{"formula": "Ti5TaC5", "sg": "C2/m", "xc": "r2SCAN", "C46 [GPa]": 4.3}
{"formula": "orthorhombic LaNiC2", "sg": "Amm2", "xc": "r2SCAN", "C11 [GPa]": 200, "C12 [GPa]": 75.8, "C13 [GPa]": 79.9, "C22 [GPa]": 305, "C23 [GPa]": 115, "C33 [GPa]": 249}
{"formula": "tetragonal Ti3Te", "sg": "I-4", "xc": "r2SCAN", "C11 [GPa]": 160, "C12 [GPa]": 124, "C13 [GPa]": 70.2, "C33 [GPa]": 203, "C44 [GPa]": 43.9, "C66 [GPa]": 57.0}
{"formula": "Ba3CaSe4", "sg": "P4/mmm", "xc": "r2SCAN+rVV10", "C11 [GPa]": 73.4, "C12 [GPa]": 39.1, "C13 [GPa]": 14.3, "C33 [GPa]": 100, "C44 [GPa]": 17.4, "C66 [GPa]": 42.1}
{"formula": "L11 NiCu", "xc": "r2SCAN", "C11 [GPa]": 337, "C12 [GPa]": 135, "C13 [GPa]": 111, "C33 [GPa]": 353, "C44 [GPa]": 65.1, "C14 [GPa]": -35.2}
{"formula": "monoclinic Ni3Cu2Zn2", "sg": "C2/m", "xc": "r2SCAN", "C44 [GPa]": 90.3, "C55 [GPa]": 53.6, "C66 [GPa]": 98.3, "C15 [GPa]": -41.8, "C25 [GPa]": 2.8, "C35 [GPa]": 34.9}
{"formula": "rhombohedral Na2MnGeF6", "sg": "R3", "xc": "r2SCAN+U", "C15 [GPa]": -3.7}
{"formula": "monoclinic Zr4Au2In5", "sg": "P2/m", "xc": "r2SCAN", "C11 [GPa]": 178, "C12 [GPa]": 61.0, "C13 [GPa]": 75.0, "C22 [GPa]": 151, "C23 [GPa]": 74.1, "C33 [GPa]": 192}